Computed values

GGA-PBEsol run on orthorhombic intermetallic Ta2TiW5 [Pmm2, #25] (remark: without LO-TO splitting) finished: highest Γ-point phonon frequency = 316 cm⁻¹
rVV10 run on rhombohedral Sn3STe5 [R3, #146] finished: E_form = -0.16 eV/atom
GGA-PBEsol run on cubic Sr3SbBr3 [Pm-3m, #221] finished: volume per atom = 36.6 Å^3/atom
PBEsol on HSE06 bands+SOC run on tetragonal B2AsSb [P-4m2, #115] (remark: doubtful) finished: hole mobility parallel to the applied stress at room temperature = 3347 cm2/V·s, average μh normal to the stress axis at room temperature = 3345 cm2/V·s
mBEEF run on cubic intermetallic TaAlAg4 [F-43m, #216] finished: E_form = 0.52 eV/atom
r²SCAN run on tetragonal cadmium mercury oxide (Cd4HgO5) [I4/m, #87] finished: E_form = -1.05 eV/atom
MACE-MPA-0 (machine-learned potential) run on monoclinic GeSi5 [C2/m, #12] finished: E_form = 0.01 eV/atom
MACE-MPA-0 (machine-learned potential) run on ScNiPdIn [F-43m] finished: second-order elastic constant C44 = 60.62 GPa, polycrystalline Poisson's ratio ν (Hill average) = 0.348, speed of sound (longitudinal, polycrystalline) = 4.396 km s⁻¹, shear sound speed (polycrystalline) = 2.121 km s⁻¹, Debye temperature from elastic wave velocities = 277.1 K
PET-OMAD-S (machine-learned potential) run on AgAl [Pmma] finished: G_Hill = 26.16 GPa, VRH Young's modulus = 72.19 GPa, polycrystalline Poisson's ratio ν (Hill average) = 0.380, speed of sound (longitudinal, polycrystalline) = 4.413 km s⁻¹, shear sound speed (polycrystalline) = 1.941 km s⁻¹, Debye temperature from elastic wave velocities = 258.2 K
PET-OMAD-S (machine-learned potential) run on MgTiRhIn [F-43m] finished: speed of sound (longitudinal, polycrystalline) = 4.783 km s⁻¹, shear sound speed (polycrystalline) = 2.086 km s⁻¹, Debye temperature from elastic wave velocities = 276.0 K
r²SCAN run on monoclinic BiAl2PTe4 [P2/m, #10] finished: ρ = 6.222 g/cc, mean nearest-neighbour (NN) spacing = 2.866 Å, lattice constant a = 7.251 Å, unit-cell parameter b = 4.132 Å, c = 7.715 Å, β (conventional cell) = 111.8 deg
HSE run on orthorhombic intermetallic NbPd3 [Fmmm, #69] finished: computed band-gap energy = 0.00 eV
DFT-LDA run on orthorhombic calcium bismuth antimonide (Ca2BiSb2) [Immm, #71] finished: lowest optical phonon frequency at Γ (imaginary shown as negative) = 48.06 cm⁻¹
r²SCAN run on AlPt2In [Pmm2] finished: ρ = 11.98 g/cc, mean nearest-neighbour (NN) spacing = 2.586 Å, lattice constant a = 2.861 Å, unit-cell parameter b = 3.864 Å, c = 6.670 Å, average distance from the Al site to its 12 nearest neighbors = 3.017 Å
HSE run on IrN2 [P21/c], -1.2% biaxial strain in the (010) plane finished: volume per atom = 8.8 Å^3/atom
HSE run on LaAlWO6 [P312] finished: computed min. direct gap = 4.596 eV
mBJ run on orthorhombic strontium lead sulfide (SrPb3S4) [Cmmm, #65] (remark: doubtful) finished: average electron effective mass = 0.24 mₑ
PET-MAD-S 1.6 (machine-learned potential) run on orthorhombic Ga4NAs3 [Pmm2, #25] finished: lowest optical phonon frequency at Γ (imaginary shown as negative) = 75.85 cm⁻¹
r²SCAN run on rhombohedral AlGaNP [R3m, #160], under an applied pressure of 2 GPa finished: volume change = -1.682 %
r²SCAN run on hexagonal titanium palladium germanide (TiPdGe) [P-62m, #189] finished: lowest optical phonon frequency at Γ (imaginary shown as negative) = 80.51 cm⁻¹
r²SCAN run on tetragonal intermetallic TaNb4 [I4/m, #87] finished: density of electronic states g(E) within roughly 0.4 eV on either side of the Fermi level = 1.358 states/eV per atom
GGA-PBEsol run on monoclinic intermetallic Ca2La4CoNi3 [Cm, #8] finished: density of electronic states g(E) within roughly 0.2 eV on either side of the Fermi level = 0.835 states/eV per atom
r²SCAN run on tetragonal Cd2TeO [P-4m2, #115] finished: density of electronic states g(E) within roughly 0.4 eV on either side of the Fermi level = 0.217 states/eV per atom
r²SCAN run on rhombohedral intermetallic SrAu2Al [R-3m, #166] (remark: doubtful) finished: ħω_p,c = 2.492 eV, ρ0 × λ (∥ c) = 57.89 10⁻¹⁶ Ω m²